Computed values

compound	space group	system	theory	remark	three-axis average of the transverse orbital MR at a field-mean free path product of 100 T nm [%]	three-axis average of the transverse orbital MR at a field-mean free path product of 1000 T nm [%]	longitudinal Lorentz-force magnetoresistance Δρ/ρ_0 (three-axis mean, B × mean free path = 100 T nm) [%]	longitudinal Lorentz-force magnetoresistance Δρ/ρ_0 (three-axis mean, B × mean free path = 1000 T nm) [%]
La2RhSi3	P6/mmm, no. 191	relaxed using the r2SCAN functional	LAK + Boltzmann transport with a constant mean free path	not checked against measurements	4.7	99	2.7	35